DFT results

When Cu2CdTiSTe3 (Cm, No. 8) is calculated with SevenNet-0 (machine-learned potential), the enthalpy of formation is -0.41 eV per atom.
We ran HISS on MoPt3 (Pmmn, No. 59) (biaxially strained by +1.6% in the (100) plane) and found that its volume per atom is 15.1 Å³/atom.
When BeZnTe2 (R3m) (+4.5% biaxial strain in the (0001) plane) is calculated with DFT-PBEsol, the volume per atom is 26.7 Å³/atom.
When Ba2GaNbO6 (Fm-3m, No. 225) is calculated with PET-OMAD-S (machine-learned potential) (remark: without LO-TO splitting), the highest optical phonon frequency at Γ is 753 cm-1.
When In2Al2AsBi3 (P3m1, No. 156) is calculated with DFT (r2SCAN), the density is 6.249 g cm⁻³, the nearest-neighbor distance averaged over all atoms is 2.695 Å, the unit-cell edge length a is 4.511 Å, the c-axis length is 14.86 Å and the average of the 4 shortest interatomic distances from the Bi site is 2.809 Å.
When Cd5HgZn2S8 (P3m1) is calculated with AM05, the harmonic mean of the directional hole effective masses is 0.376 mₑ.
We ran hybrid DFT (HSE06) on Sn3NO4F3 (R3, No. 146) (pressure: 5 GPa) (remark: doubtful: two programs disagree under PBEsol) and found that its computed bandgap is 2.21 eV.
When A15 V3Rh is calculated with DFT-PBEsol (remark: doubtful: the average over energy may be far from the value at the Fermi level itself, and can even change the other way), the N(E) within ~0.2 eV of EF is 0.770 states/eV per atom.
We ran OFR2 on Ba2CrVSO5 (I4mm) (remark: not the ground state) and found that its enthalpy of formation is -2.34 eV per atom.
When Be2Cd2STe3 (Pmm2) (on the lattice of Be2Hg2STe3) is calculated with EV93, the computed direct band gap is 1.574 eV.
When Ir3PtCu4 (P4/mmm, No. 123) is calculated with DFT-PBEsol, the bulk modulus B is 253 GPa.
When AuGaSSe (P63mc) is calculated with HSE06+D3(BJ), the computed bandgap is 0.00 eV.
When Mg4Au4Cd3Ga (P-43m, No. 215) is calculated with MACE-MPA-0 (machine-learned potential), the isotropic aggregate VP is 2.843 km/s, the speed of sound (shear waves, polycrystal) is 1.120 km/s and the Debye temperature from elastic wave velocities is 133.7 K.
When Cd3Mg3S2Se4 (P-3m1, No. 164) is calculated with DFT (r2SCAN), the lowest q = 0 optical phonon frequency ν_opt (minus sign if imaginary) is 44.13 cm-1.
We ran DFT-PBEsol on cesium orthovanadate (Imm2, No. 44) and found that its volume per atom is 23.3 Å³/atom.
When chalcostibite copper antimony disulfide (Pnma, No. 62) (-1.5% [100] uniaxial strain) is calculated with DD-r²SCANH, the computed direct band gap is 1.464 eV. Measurements on unstrained CuSbS2 (Pnma) find a smallest direct gap of 1.6 eV (300 K, optical absorption).
When CdI2-type silicon disulfide (P-3m1, No. 164) (+0.5% [11-20] uniaxial strain) is calculated with DFT (LDA), the computed bandgap is 1.19 eV.
When Mg3Zn2O5 (Immm, No. 71) (pressure: 2 GPa) is calculated with PET-OMat-S (machine-learned potential), the direction-averaged lattice contribution to the thermal conductivity at 300 K is 9.492 W/mK and the average lattice thermal conductivity of the isotopically pure crystal at 300 K is 9.664 W/mK.
We ran rVV10 on Sn2ZrF8 (C2/m, No. 12) (biaxially strained by -2.4% in the (001) plane) and found that its unit-cell edge length a is 10.13 Å, its unit cell dimension b is 7.516 Å, its c-axis length is 5.130 Å, its density is 4.282 g cm⁻³, its nearest-neighbor distance averaged over all atoms is 2.091 Å and its shortest Sn–X distance (X in the first shell) is 2.194 Å.
When InAuSn (F-43m, No. 216) is calculated with DFT (r2SCAN), the room-temperature resistivity is 12.3 micro-ohm cm.
We ran PET-OMAD-S (machine-learned potential) on MgO (P42/mnm) (-0.5% uniaxial strain along [110]) and found that its direction-averaged lattice contribution to the thermal conductivity at 300 K is 65.07 W/mK, its basal-plane (⊥ c) lattice thermal conductivity at T = 300 K is 58.28 W/mK, its lattice thermal conductivity parallel to c (300 K) is 78.63 W/mK and its average lattice thermal conductivity of the isotopically pure crystal at 300 K is 70.22 W/mK. Experimentally, unstrained MgO (NaCl structure, Fm-3m) has a thermal conductivity of 37 W/(m K). Experimentally, unstrained MgO (cubic, Fm-3m) has a thermal conductivity of 36 W/(m K) and a thermal conductivity of 37.7 W/(m K) (311 K).
When Ta2Ge (I4/mcm, No. 140) is calculated with PET-OMAD-S (machine-learned potential), the stiffness matrix element C44 is 108.0 GPa, the Poisson's ratio (Hill) is 0.298, the isotropic aggregate VP is 4.675 km/s, the speed of sound (shear waves, polycrystal) is 2.510 km/s and the Debye temperature from elastic wave velocities is 327.7 K.
When KNaLi2Se2 (P4mm) is calculated with SevenNet-l3i5 (machine-learned potential), the Hill shear modulus is 12.78 GPa, the polycrystalline Young's modulus (Hill) is 32.96 GPa, the stiffness matrix element C11 is 53.27 GPa, the stiffness matrix element C12 is 8.73 GPa, the stiffness matrix element C13 is 19.43 GPa and the stiffness matrix element C33 is 34.18 GPa.
We ran DFT-PBEsol on RbAuSeTe2 (C2/c, No. 15) and found that its computed bandgap is 0.50 eV.
We ran DFT (r2SCAN) on Sc3N2 (P-3m1) and found that its phonon-induced electrical resistivity parallel to the basal plane at 300 K is 15.02 micro-ohm cm, its c-axis electron-phonon resistivity at 300 K is 85.82 micro-ohm cm, its electron-phonon coupling strength λ is 0.214 and its conduction-electron mean free path at 300 K is 9.982 nm.
When CaSn2 (P-3m1, No. 164) is calculated with SG4 (remark: without LO-TO splitting), the highest optical phonon frequency at Γ is 162 cm-1.
We ran DFT (r2SCAN) on ZrVNb2 (Imm2, No. 44) and found that its net spin moment is 0.64 Bohr magnetons per atom.
When barium aluminum tantalate (Fm-3m, No. 225) (pressure: 8 GPa) is calculated with DFT-PBEsol, the computed direct band gap is 3.652 eV.
We ran DFT (r2SCAN) on In4PAs2Sb (I-4, No. 82) and found that its density is 5.391 g cm⁻³, its nearest-neighbor distance averaged over all atoms is 2.631 Å, its unit-cell edge length a is 6.170 Å, its c-axis length is 12.33 Å and its average of the 4 shortest interatomic distances from the In site is 2.673 Å.
When Hf2AlC (R3m, No. 160) is calculated with DFT-PBEsol, the lowest q = 0 optical phonon frequency ν_opt (minus sign if imaginary) is 140.2 cm-1.
We ran vdW-DF3-opt1 on Li2LaAgI6 (P-3m1, No. 164) and found that its me* is 0.69 mₑ.
When Hf2V2C3N (Pmmm, No. 47) (at the lattice parameters of Hf2Ta2C3N) is calculated with MS-PBEl, the N(E) within ~0.2 eV of EF is 0.393 states/eV per atom.